DFT results

ferroelectric orthorhombic HfO2 was studied in BLYP, where its electron effective mass equals 1.94 m0. monoclinic ScHf5N6 (C2/m, #12) (pressure: 4 GPa) was studied in PBEsol, where its atomic volume equals 11.1 A^3/atom. tetragonal Na4WO5 (I4, #79) was studied in SevenNet-l3i5 (machine-learned potential), where its G_VRH equals 23.27 GPa, its Young's modulus (Voigt–Reuss–Hill average) equals 58.77 GPa, its elastic stiffness constant C11 equals 87.76 GPa, its elastic stiffness constant C12 equals 29.10 GPa, its elastic stiffness constant C13 equals 37.25 GPa and its elastic stiffness constant C33 equals 36.03 GPa. GaAl4N5 (I4/m) (-1.5% uniaxial strain along [100]) was studied in HSE06, where its theoretical E_gap equals 4.82 eV.